Simulation summary

Task: estimate the PET-OMat-S (machine-learned potential) result for La2ScYO6 (P4/mmm) (remark: without LO-TO splitting).
Answer: highest optical phonon frequency at Γ 737 1/cm

Q: What does r²SCAN give for monoclinic K2Fe4GeO9 (C2)?
A: The largest local magnetic moment (spin contribution) is 4.000 μB.

Q: What does GGA-PBE give for orthorhombic NbCoAl (Amm2) ([010] axis strained uniaxially by -1%)?
A: The DOS within ~0.4 eV of EF is 0.941 states/eV per atom.

Q: What does MACE-MPA-0 (machine-learned potential) give for SnGe2Sb2S6 (R3m) (remark: doubtful: it includes the strain energy of another functional's geometry)?
A: The heat of formation is -0.20 eV/atom.

Task: estimate the PET-OMat-S (machine-learned potential) result for LiCrTe2 (P-3m1).
Answer: Hill-averaged shear modulus GH 34.59 GPa, aggregate Young's modulus Y (VRH) 81.64 GPa, elastic stiffness coefficient c11 85.95 GPa, elastic stiffness coefficient c12 21.96 GPa, elastic stiffness coefficient c13 18.72 GPa and elastic stiffness coefficient c33 92.29 GPa

Task: estimate the HSE03 result for orthorhombic aluminum orthotantalate (Cmc21) ([001]–[010] shear strain: +6.75%).
Answer: theoretical energy band gap 4.66 eV

Task: estimate the PBE+D3(BJ) result for orthorhombic HfGeTi2O8 (Pmm2) ([010]–[001] shear strain: +0.75%).
Answer: theoretical energy band gap 2.31 eV

Q: What does PET-OMAD-S+D3(BJ) (machine-learned potential) give for monoclinic HfGeSiN4 (Pm)?
A: The mean atomic volume is 12.3 Å³ per atom.

Q: What does GW (G0W0@PBE) give for cubic dilithium sulfide ((001) plane strained biaxially by +2%)?
A: The theoretical direct gap Eg,dir is 5.849 eV.

Task: estimate the r²SCAN result for rhombohedral Cd4ZnS3Se2 (R3m) ((0001) plane strained biaxially by +0.8%).
Answer: unit cell dimension a 4.184 Å, lattice constant c 51.08 Å, mass density 4.948 g/cm3, average nearest-neighbor distance 2.533 Å, shortest bond length from Se to its first coordination sphere 2.446 Å and distance from selenium to the furthest atom in its first coordination sphere 2.641 Å

Task: estimate the GGA-PBEsol result for rhombohedral NaTiNBr (R3m) ((11-20) plane strained biaxially by -1%).
Answer: relative change in the (11-20) interplanar spacing 0.431 %

Q: What does PBE+U give for orthorhombic Tl2CoAlF7 (Imma)?
A: The unit cell dimension a is 7.703 Å, the cell parameter along the b axis is 10.56 Å and the lattice constant c is 8.283 Å.

Task: estimate the GGA-PBE result for orthorhombic Ho3Co4P4 (Immm).
Answer: unit cell dimension a 3.842 Å, cell parameter along the b axis 6.599 Å and lattice constant c 12.74 Å

Q: What does PET-MAD-S 1.6 (machine-learned potential) give for CsCl-type TiPt (at 9 gigapascals) (remark: without LO-TO splitting)?
A: The highest optical phonon frequency at Γ is 176 1/cm.

Q: What does optB88-vdW give for cubic MnPd3 (Pm-3m)?
A: The theoretical energy band gap is 0.00 eV.

Task: estimate the r²SCAN result for triclinic SnGeSi2O8 (P1) ((001) plane strained biaxially by -1.5%).
Answer: theoretical energy band gap 3.85 eV